DFT results

crystal	symmetry	case	functional	calculated energy gap [eV]	experimental value
HfMoN2	P-3m1	-3% biaxial strain in the (10-10) plane, other dimensions held	GGA-PBE	0.00	-
HfNb2N3	Immm	-	GGA-PBEsol	0.00	-
LaLuO3	P3m1	-2.4% biaxial strain in the (0001) plane, other dimensions held	GGA-PBE	4.18	unstrained LaLuO3 (perovskite, Pnma): optical gap = 5.6 eV
rock-salt AgCl	Fm-3m	+4.5% shear strain between [001] and [110]	HSE06@PBE	2.32	unstrained AgCl (Fm-3m): band gap = 3.25 eV (0 K, indirect)
CdSMoO6	-	sheet	GGA-PBEsol	3.14	-
WTiO4	I-4m2	at 5 GPa	PW91	0.00	-
Mg4H7F	Amm2	-	HSE06@PBE	5.13	-
Zr2Ni2GeSi3	Pm	-	LAK	0.00	-
LiAlF4	Cmmm	-	HSE06@PBE	9.95	-
LuNaSSe	I4_1md	+1% uniaxial strain along [110]	PBE0+D3(BJ)-ATM	3.58	-
ScGaO3	R3c	-	r2SCANh	5.54	-
Ga5N4As	I-4m2	-	AM05	0.00	-
Pb3GeSn2	Imm2	+4.5% shear strain between [100] and [010]	revTPSS	0.00	-
Ge2SbAlSe5	P3m1	at 1 GPa	rSCAN	0.23	-
NiCuSnBi	Pmm2	-	WC	0.00	-
WMoSe4	-	two-dimensional crystal, +0.8% biaxial strain in its plane	GGA-PBE	1.40	-